Calculated properties

compound & system & functional & remark & result \\
\hline
AlCl₃ on a suspended single layer of MoSe₂ & not dissociated, surface concentration 0.66E14 cm-2 & ωB97M-V//r2SCAN+rVV10 & not checked against measurements; counts from the monomer, though the vapour can be largely dimers & electronic adsorption energy ΔE$_{ads}$, exothermic negative -0.84 eV \\
HNMe2 adsorbed on bare wurtzite ZnO(10-10) & associative (non-dissociative) adsorption at 0.75 nm⁻² & r2SCAN+rVV10 & - & electronic adsorption energy ΔE$_{ads}$, exothermic negative -1.75 eV \\
tBuNH2 adsorbed on Si(100)-(2×1), with one OH and one H on each dimer, and every OH on the same side of the row & associative (non-dissociative) adsorption at 0.85 nm⁻² & HSE06-D3//r2SCAN+rVV10 & not checked against measurements & electronic adsorption energy ΔE$_{ads}$, exothermic negative -0.93 eV \\
RuO$_{4}$ adsorbed on a freestanding MoS$_{2}$ monolayer with one S vacancy per 16 top-layer S sites & associative (non-dissociative) adsorption at 0.72 nm⁻² & HSE06-D3//r2SCAN+rVV10 & not checked against measurements; at best metastable, as a reacted form is lower in r2SCAN+rVV10 & electronic adsorption energy ΔE$_{ads}$, exothermic negative -0.61 eV \\
CH$_{3}$ adsorbed on the Al-terminated Al$_{3}$Ta(110) surface & - & r2SCAN+rVV10//rev-vdW-DF2 & the same calculation in rev-vdW-DF2 missed its lab check & adsorbate binding energy (negative = attractive) -1.94 eV; reaction energy of formation from gaseous CH$_{4}$ and gaseous H$_{2}$ 0.41 eV \\
CF3 adsorbed on bare Mo(110) & coverage 0.89 per nm², intact & vdW-DF2 & the same calculation in r2SCAN+rVV10 missed its lab check & electronic adsorption energy ΔE$_{ads}$, exothermic negative -2.37 eV \\
HCl on CH$_{3}$-passivated amorphous SiO$_{2}$ with 4.1 Si-bound CH$_{3}$ groups per square nanometre & associative (non-dissociative) adsorption at 0.69 nm⁻² & RPBE-D3//r2SCAN+rVV10 & not checked against measurements; one small patch, and a learned potential made the glass & electronic adsorption energy ΔE$_{ads}$, exothermic negative -0.37 eV \\
H$_{2}$ adsorbed on Ru(0001) with a precoverage of 3.9 C$_{2}$H$_{5}$ nm⁻² & lateral cell area: 1.02 nm² & optB88-vdW//rev-vdW-DF2 & the same calculation in rev-vdW-DF2 missed its lab check on clean surfaces; an adsorbed state may be short-lived & adsorbate binding energy (negative = attractive) -0.40 eV \\
AlCl₂F on the mixed aluminum/nickel-terminated NiAl (110) surface & - & RPBE//rev-vdW-DF2 & the same calculation in rev-vdW-DF2 missed its lab check & adsorbate binding energy (negative = attractive) -0.95 eV; formation energy ΔE$_{f}$ with respect to solid aluminum and gaseous HCl, HF and H$_{2}$ -4.05 eV \\
MeOH adsorbed on bare NiSi(010), in the setting Pnma, whose b is the shortest axis & associative (non-dissociative) adsorption at 0.89 nm⁻² & rev-vdW-DF2 & not checked against measurements; the thin slab distorts; the surface is metastable, as it has a lower form & electronic adsorption energy ΔE$_{ads}$, exothermic negative -0.90 eV \\
CH$_{3}$CH$_{2}$CH$_{3}$ adsorbed on Si-terminated MnP-type RhSi(011) (axes b < a < c) & - & optB88-vdW//rev-vdW-DF2 & the same calculation in rev-vdW-DF2 missed its lab check & adsorbate binding energy (negative = attractive) -0.44 eV; reaction energy of formation from gaseous CH$_{4}$ and gaseous H$_{2}$ 0.90 eV \\
B$_{2}$H$_{6}$ on fluorinated monoclinic HfO$_{2}$(-111) with 18.3 F/nm² & associative (non-dissociative) adsorption at 0.76 nm⁻² & r2SCAN+rVV10 & not checked against measurements; the surface is metastable, as it has a lower form & electronic adsorption energy ΔE$_{ads}$, exothermic negative -0.38 eV \\
AlCl₃ on the mixed aluminum/iridium-terminated IrAl (110) surface & - & optB88-vdW//rev-vdW-DF2 & the same calculation in rev-vdW-DF2 missed its lab check & adsorbate binding energy (negative = attractive) -2.08 eV; formation energy referenced to solid Al and gas-phase HCl and H$_{2}$ -5.36 eV \\
MoOI bound to the silicon-terminated (10-11) face of hexagonal-phase MoSi$_{2}$ & - & RPBE//rev-vdW-DF2 & the same calculation in rev-vdW-DF2 missed its lab check & adsorbate binding energy (negative = attractive) -4.09 eV; formation energy ΔE$_{f}$ with respect to solid molybdenum and gaseous HI, H$_{2}$O and H$_{2}$ -1.38 eV \\
atomic O adsorbed on chlorinated α-Al2O3(0001), with 5.1 terminal Cl and 5.1 bridging OH per nm² & surface concentration 0.73E14 cm-2 & rev-vdW-DF2//r2SCAN+rVV10 & not checked against measurements; at best metastable, as a reacted form is lower in r2SCAN+rVV10; a bond of the surface opens & electronic adsorption energy ΔE$_{ads}$, exothermic negative -2.08 eV; adsorption energy relative to ½ O$_{2}$ 1.00 eV \\
Ni(iPr-dad)2 adsorbed on Ni(111) & iPr-dad: 1,4-diisopropyl-1,4-diazabutadiene & r2SCAN+rVV10//rev-vdW-DF2 & the same calculation in rev-vdW-DF2 missed its lab check & adsorbate binding energy (negative = attractive) -2.86 eV; formation energy ΔE$_{f}$ with respect to solid nickel and gaseous CH$_{4}$, NH$_{3}$ and H$_{2}$ 15.02 eV \\